The reaction O-AlEt2* + N2H4 → O-AlEt(NHNH2)* + C2H6 (co-reactant's ligand exchange; following O-H* + AlEt3 → O-AlEt2* + C2H6; the grafted Al is bonded to one O and one OH of the surface) on α-cristobalite SiO$_{2}$(101) surface with 4.9 single silanol groups/nm² (1.63 nm² cell) was studied in rev-vdW-DF2//r²SCAN+rVV10 (remark: r2SCAN+rVV10 missed its lab check on barriers), where its energy barrier relative to the adsorbed reactants equals 0.72 eV, its ΔE‡ relative to separated reactants equals -0.40 eV and its ΔE‡_rev (adsorbed products → TS) equals 0.48 eV.